{"formula": "inverse spinel CdIn2O4", "sg": "Imma", "xc": "DD-r²SCANH with spin-orbit coupling", "energy by which the lowest direct gap exceeds the band gap with the DD-r2SCANH functional [eV]": 0.00}
{"formula": "Sr3SnTeS7", "sg": "P63", "xc": "DD-r²SCANH with spin-orbit coupling", "energy by which the lowest direct gap exceeds the band gap with the DD-r2SCANH functional [eV]": 0.02}
{"formula": "LiSiBO4", "sg": "I-4", "xc": "DD-r²SCANH", "energy by which the lowest direct gap exceeds the band gap with the DD-r2SCANH functional [eV]": 0.54}
{"formula": "SrMg(CO3)2", "sg": "R-3c", "xc": "DD-r²SCANH with spin-orbit coupling", "energy by which the lowest direct gap exceeds the band gap with the DD-r2SCANH functional [eV]": 0.06}
{"formula": "CsLaSe2", "sg": "R-3m", "xc": "DD-r²SCANH with spin-orbit coupling", "energy by which the lowest direct gap exceeds the band gap with the DD-r2SCANH functional [eV]": 0.32}
{"formula": "NaAu(CO3)2", "sg": "Cmme", "xc": "DD-r²SCANH with spin-orbit coupling", "energy by which the lowest direct gap exceeds the band gap with the DD-r2SCANH functional [eV]": 0.00}
{"formula": "Na4LiAu3O4", "sg": "Cm", "xc": "DD-r²SCANH with spin-orbit coupling", "energy by which the lowest direct gap exceeds the band gap with the DD-r2SCANH functional [eV]": 0.50}
{"formula": "CsAgCl2", "sg": "I-4m2", "xc": "DD-r²SCANH with spin-orbit coupling", "energy by which the lowest direct gap exceeds the band gap with the DD-r2SCANH functional [eV]": 0.00}
{"formula": "cubic perovskite CsGeCl3", "xc": "DD-r²SCANH with spin-orbit coupling", "energy by which the lowest direct gap exceeds the band gap with the DD-r2SCANH functional [eV]": 0.00}
{"formula": "CsIrO4", "sg": "C2/c", "xc": "DD-r²SCANH with spin-orbit coupling", "energy by which the lowest direct gap exceeds the band gap with the DD-r2SCANH functional [eV]": 0.01}
{"formula": "ZnGaSbTe", "sg": "R3m", "xc": "DD-r²SCANH with spin-orbit coupling", "energy by which the lowest direct gap exceeds the band gap with the DD-r2SCANH functional [eV]": 0.00}
{"formula": "Cs2AgTaSe4", "sg": "C2", "xc": "DD-r²SCANH with spin-orbit coupling", "energy by which the lowest direct gap exceeds the band gap with the DD-r2SCANH functional [eV]": 0.10}
{"formula": "LiSbO2", "sg": "C2/c", "xc": "DD-r²SCANH with spin-orbit coupling", "energy by which the lowest direct gap exceeds the band gap with the DD-r2SCANH functional [eV]": 0.31}
{"formula": "alpha-KBH4", "sg": "F-43m", "xc": "DD-r²SCANH", "energy by which the lowest direct gap exceeds the band gap with the DD-r2SCANH functional [eV]": 0.27}
{"formula": "beta-ZnP2O6", "xc": "DD-r²SCANH with spin-orbit coupling", "energy by which the lowest direct gap exceeds the band gap with the DD-r2SCANH functional [eV]": 0.01}
{"formula": "Na3AgBi2O6", "sg": "C2", "xc": "DD-r²SCANH with spin-orbit coupling", "energy by which the lowest direct gap exceeds the band gap with the DD-r2SCANH functional [eV]": 0.16}
{"formula": "ilmenite-type MgGeO3", "xc": "DD-r²SCANH with spin-orbit coupling", "energy by which the lowest direct gap exceeds the band gap with the DD-r2SCANH functional [eV]": 0.12}
{"formula": "HfSiO4", "sg": "I41/amd", "xc": "DD-r²SCANH with spin-orbit coupling", "energy by which the lowest direct gap exceeds the band gap with the DD-r2SCANH functional [eV]": 0.39}
{"formula": "Na(ClO4)He4", "sg": "F-43m", "xc": "DD-r²SCANH", "energy by which the lowest direct gap exceeds the band gap with the DD-r2SCANH functional [eV]": 0.00}
{"formula": "Ca3As2", "sg": "P-4m2", "xc": "DD-r²SCANH with spin-orbit coupling", "energy by which the lowest direct gap exceeds the band gap with the DD-r2SCANH functional [eV]": 0.00}
{"formula": "GeTe2", "sg": "I-42d", "xc": "DD-r²SCANH with spin-orbit coupling", "energy by which the lowest direct gap exceeds the band gap with the DD-r2SCANH functional [eV]": 0.74}
{"formula": "Tl4Ba3O5", "sg": "R3m", "xc": "DD-r²SCANH with spin-orbit coupling", "energy by which the lowest direct gap exceeds the band gap with the DD-r2SCANH functional [eV]": 0.03}
{"formula": "CaThF6", "sg": "P-6", "xc": "DD-r²SCANH with spin-orbit coupling", "energy by which the lowest direct gap exceeds the band gap with the DD-r2SCANH functional [eV]": 0.17}
{"formula": "hexagonal Rb2GeF6", "sg": "P63mc", "xc": "DD-r²SCANH with spin-orbit coupling", "energy by which the lowest direct gap exceeds the band gap with the DD-r2SCANH functional [eV]": 0.00}